Computed values

non-crystalline InGaZnO$_{4}$ formed by cooling at 3 kelvin per picosecond, H atom (of a hydroxyl; nearest O at 0.983 and 1.77 Å; its O has Zn at 1.96 Å (which has 4 O), In at 2.17 Å (6 O)) at interstitial H (charge +1; as a hydroxyl; nearest metals Zn at 2.3 Å, Ga at 2.4 Å, In at 2.5 Å, In at 2.8 Å and Zn at 3.0 Å) by HSE06 on r2SCAN geometries (remark: such values missed their lab check, which had only other elements; a learned potential made the glass; includes a lasting rearrangement of the glass) => ²H C_Q 0.235 MHz, EFG tensor asymmetry 0.06
aqueous conversion of [MoCl(OH)3(H2O)2] (octahedral, triplet) to [MoCl(OH)3(H2O)] (trigonal bipyramidal, triplet), H₂O(l) used to balance the equation by ωB97M-V/SMD//B3LYP-D4 with 12 explicit outer waters and a learned potential's vibrations (remark: not checked against measurements; unsure by about 10 kJ/mol) => standard-state Gibbs free energy change (25 °C) 16.0 kJ/mol
bare Ru(0001), reaction [C4H9S]* + Ru(PhEt)(Et-chd) → [C4H9S]Ru(PhEt)* + Et-chd (Ru(PhEt)(Et-chd) = (1-ethyl-1,4-cyclohexadiene)(ethylbenzene)ruthenium) at a full inhibitor layer of butanethiol (bound by BuSH → C4H9S* + ½ H2; 5.7 per nm²), 1.57 nm² cell by optB88-vdW//r2SCAN+rVV10 (remark: not checked against measurements; from a constrained structure, not a true saddle; its electronic state is in doubt) => apparent barrier (transition state vs. separated reactants) 6.46 eV, E$_{TS}$ − E$_{IS}$, with the adsorbed state as initial state (IS) 7.21 eV
amorphous SiO$_{2}$ with 4.1×10¹⁴ OH/cm², reaction O-H* + Si(nPr)(OMe)3 → O-Si(nPr)(OMe)2* + MeOH (Si(nPr)(OMe)3 = trimethoxy(propyl)silane), surface cell area 1.45 nm² by ωB97M-V//r2SCAN+rVV10 (remark: r2SCAN+rVV10 missed its lab check on barriers; one patch of a glass that a learned potential made; the slab has a lower form) => E$_{TS}$ − E$_{IS}$, with the adsorbed state as initial state (IS) 1.46 eV, apparent barrier (transition state vs. separated reactants) -0.01 eV
amorphous 10:1:1 indium-gallium-zinc oxide, O atom (bonded to 3 In and 1 Ga; 2.92 Å from the defect) at an O vacancy holding one H (charge +1; as H on metal; the missing O was bonded to 4 In; nearest metals In at 2.0 Å, In at 2.3 Å, In at 2.6 Å, In at 2.7 Å and Ga at 3.4 Å) by HSE06 on r2SCAN geometries (remark: such values missed their lab check; a learned potential made the glass; the sign means little, as η is near 1) => nuclear quadrupole coupling constant C_Q of ¹⁷O 0.55 MHz
gas-phase ion-pair formation e⁻ + PH(NHMe)2 → P(NHMe)2⁺ + H⁻ + e⁻ by PBE0-D3(BJ)//ωB97X-D3(BJ) (remark: not checked against measurements) => thermochemical threshold at 0 K 8.19 eV
amorphous 4:2:3 indium-gallium-zinc oxide, O atom (bonded to 4 In; 2.49 Å from the defect) at an O vacancy holding one H (charge -1; as H on metal; the missing O was bonded to 3 In; nearest metals In at 1.4 Å, In at 2.1 Å, In at 2.3 Å, Zn at 2.9 Å and Zn at 3.3 Å) by DFT (r2SCAN) (remark: not checked against measurements; a learned potential made the glass; it may ionize in a larger cell; metals trap two of the electrons, and in HSE06 such forms are almost never as stable as charge +1; without the cell's charged background, about 0.2 eV higher per unit of positive charge; with the core hole its sign may differ) => ΔE$_{B}$(O 1s, initial state) with respect to the pristine-film O average -0.55 eV, ΔE$_{B}$(O 1s, initial state) with respect to the same site in the defect-free cell 0.17 eV
O-covered bcc W(110) (7.9 O/nm², random deposition followed by annealing), 2-sample average, 114 Å² lateral cell by DFT (r2SCAN) (remark: not checked against measurements) => fraction of reflected electrons with conserved in-plane wavevector 0.43, interband reflection probability of electrons 0.37
bare cobalt(0001), reaction CoCp2 → C10H9Co* + H* (by C-H scission; CoCp2 = bis(cyclopentadienyl)cobalt) at a full inhibitor layer of aniline (bound by aniline → C6H6N* + ½ H2; 2.0 per nm²), less one molecule per cell,, surface cell area 1.47 nm², p = 10 Pa by transition-state theory on optB88-vdW//r2SCAN+rVV10 (remark: not checked against measurements; an unconfirmed saddle; assumes that the H is carried off; its electronic state is in doubt; with estimated vibrations) => log10 of the net rate per site in s⁻¹ at 150 °C, ignoring competing reactions 4.3, log10 of the net rate per site in s⁻¹ at 250 °C, ignoring competing reactions 4.2, log10 of the net rate per site in s⁻¹ at 350 °C, ignoring competing reactions 4.2
an adlayer of acac on Al/Co-terminated CoAl(110), 1.6 nm² cell, acac: acetylacetonate by rev-vdW-DF2 (remark: the surface itself rearranges) => work function at a coverage of 3.8 per nm² 2.90 eV, mean net charge per adsorbate from Bader analysis, coverage 3.8 per nm² -1.59 e
Na + Ru system (two neutral atoms in free space), lowest-energy electronic state found by scalar-relativistic r2SCAN => HOMO eigenvalue at an interatomic distance of 1.1 Å -3.82 eV, HOMO eigenvalue at an interatomic distance of 1.2 Å -3.98 eV, HOMO eigenvalue at an interatomic distance of 1.3 Å -4.24 eV, HOMO eigenvalue at an interatomic distance of 1.4 Å -4.07 eV, HOMO eigenvalue at an interatomic distance of 1.5 Å -3.84 eV, HOMO eigenvalue at an interatomic distance of 1.6 Å -3.60 eV
gaseous BF3⁻, doublet, anion of: boron trifluoride by ωB97X-D3(BJ) (remark: the ion is at best metastable) => B–F distance (center to ligand) 1.397 Å, F-B-F bond angle 112 deg